First-principles data

Within one-shot HSE06 on r2SCAN+rVV10 orbitals and geometries, a freestanding (010)-oriented Hf0.5Zr0.5O2 thin film 6 cation layers thick, cut from the ferroelectric orthorhombic Pca2_1 phase (c-axis polarization, alternating hafnium and zirconium planes, HCl uptake of 2 per 27 Å² per side) (remark: not checked against measurements; the bare film is only metastable) is found to have an energy change from the bare film (per HCl taken up, negative if favorable) of -1.655 eV.
a slab model of the tetragonal ZrO2 (110) surface (P42/nmc, free-standing, 6 cation layers) (indexing cell 3.6 Å × 3.6 Å × 5.2 Å, NH3 uptake of 1 per 26 Å² per side) was studied in r2SCAN+rVV10 (remark: not checked against measurements; the bare film is only metastable; it may have no barrier to the lower form; only metastable), where its energy change from the bare film (per NH3 taken up, negative if favorable) equals -1.222 eV.